formula; space group; case; method; remark; result
cubic diamond (carbon); -; (Be_C–C_i) defect complex, ground-state configuration in each charge state; DFT-r2SCAN; the spin is unsure; "relaxation volume for q = -2, EF at the VBM 14.0 Å3; charge-state -2 relaxation volume, Fermi level pinned to the conduction band edge 12.3 Å3; biaxial strain coefficient of the defect formation energy ((001) plane, tensile positive), lowest value over all orientations, charge state -2, Fermi energy at the valence-band edge -1063 meV/%; maximum dE_f/dε over defect orientations for biaxial tensile strain in the (001) plane, q = -2, EF at the VBM -384 meV/%; dE_f/dε for uniaxial stress ∥ [110] (ε > 0 in tension, q = -2, EF = E_VBM, min. over orientations) -543 meV/%; formation energy change per unit tensile strain under [110] uniaxial stress, highest value over orientations, q = -2, EF at the valence band maximum -164 meV/%"
wurtzite GaN; P63mc; S on N's site next to a vacancy of N, in its lowest form at each charge; DFT-HSE06; not checked against measurements; "relaxation volume for q = +1, EF at the VBM 11.2 Å3; charge-state +1 relaxation volume, Fermi level pinned to the conduction band edge 17.3 Å3; strain derivative of the defect formation energy, dE_f/dε, for biaxial tension in the (001) plane, q = +1, EF at the VBM -211 meV/%; dE_f/dε for uniaxial stress ∥ [100] (ε > 0 in tension, q = +1, EF = E_VBM, min. over orientations) -116 meV/%; formation energy change per unit tensile strain under [100] uniaxial stress, highest value over orientations, q = +1, EF at the valence band maximum -20 meV/%"
cubic aluminum arsenide; -; point defect Ti_i, minimum-energy geometry along the jump path; DFT-r2SCAN; not checked against measurements; "relaxation volume for q = +1, EF at the VBM 9.1 Å3; charge-state +1 relaxation volume, Fermi level pinned to the conduction band edge 6.0 Å3"
zinc-blende ZnTe; -; point defect Co_Zn, ground-state configuration in each charge state; DFT-HSE06; not checked against measurements; "relaxation volume in charge state 0 -1.5 Å3; slope of the defect formation energy versus biaxial strain in the (001) plane (tensile positive) for charge state 0 4 meV/%; strain derivative of the defect formation energy under uniaxial tension along [110], charge state 0 2 meV/%"